With r2SCAN shifted to the HSE06 gap, we obtain for CdTcO4I (C2/m) a refractive index at 589 nm (along b) of 2.17, a refractive index at 589 nm (at 3° from c) of 2.19 and a refractive index at 589 nm (nearly perpendicular to the bc plane) of 2.26.
With r2SCAN+rVV10 shifted to the HSE06 gap, we obtain for monoclinic C6H10Cl2Cu2N2O2 (C2/c, No. 15) a refractive index at 589 nm (at 31° from c) of 1.64, a refractive index at 589 nm (along b) of 1.78 and a refractive index at 589 nm (at 40° from a) of 1.81.
With r2SCAN shifted to the HSE06 gap, we obtain for orthorhombic P5Tl (Pmc2_1, No. 26) a refractive index at 589 nm (along a) of 3.98, a refractive index at 589 nm (along b) of 3.87 and a refractive index at 589 nm (along c) of 4.12.
Calculations on orthorhombic AgBiCsRb (Ama2, No. 40) with r2SCAN+rVV10 shifted to the HSE06 gap yield a refractive index at 589 nm (along a) of 4.13, a refractive index at 589 nm (along b) of 4.65 and a refractive index at 589 nm (along c) of 3.49.
Calculations on orthorhombic ordered C2NSBr0.5Cl0.5 (Pnma, No. 62) with r2SCAN+rVV10 shifted to the HSE06 gap yield a refractive index at 589 nm (along a) of 3.21, a refractive index at 589 nm (along b) of 1.66 and a refractive index at 589 nm (along c) of 2.30.
With r2SCAN+U+rVV10 shifted to the HSE06 gap, we obtain for trigonal Cl6CrTlZn (P312, No. 149) a refractive index at 589 nm (across c) of 1.96 and a refractive index at 589 nm (along c) of 1.99.
Calculations on monoclinic DyNa2PmTe4 (P2/m, No. 10) with r2SCAN+rVV10 shifted to the HSE06 gap yield a refractive index at 589 nm (perpendicular to the ab plane) of 2.79, a refractive index at 589 nm (along b) of 3.13 and a refractive index at 589 nm (along a) of 3.13.
With r2SCAN+U shifted to the HSE06 gap, we obtain for monoclinic O12P3TiVZn (Cc, No. 9) a refractive index at 589 nm (at 52° from c) of 1.84, a refractive index at 589 nm (along b) of 1.84 and a refractive index at 589 nm (at 18° from a) of 1.94.
Calculations on orthorhombic Pt3Rb2Se6U (Fmmm, No. 69) with r2SCAN+rVV10 shifted to the HSE06 gap yield a refractive index at 589 nm (along a) of 2.86, a refractive index at 589 nm (along b) of 2.65 and a refractive index at 589 nm (along c) of 2.86.
Calculations on rhombohedral I6Li2Se (R-3, No. 148) with r2SCAN+rVV10 shifted to the HSE06 gap yield a refractive index at 589 nm (across c) of 3.71 and a refractive index at 589 nm (along c) of 3.62.
Calculations on tetragonal BaFeGdNiO5 (P4mm, No. 99) with r2SCAN+U shifted to the HSE06 gap yield a refractive index at 589 nm (across c) of 2.24 and a refractive index at 589 nm (along c) of 2.23.
Calculations on monoclinic ordered Sb2Se1.5S1.5 (P2_1/m, No. 11) with r2SCAN+rVV10 shifted to the HSE06 gap yield a refractive index at 589 nm (nearly perpendicular to the ab plane) of 3.89, a refractive index at 589 nm (at 5° from a) of 4.72 and a refractive index at 589 nm (along b) of 4.90.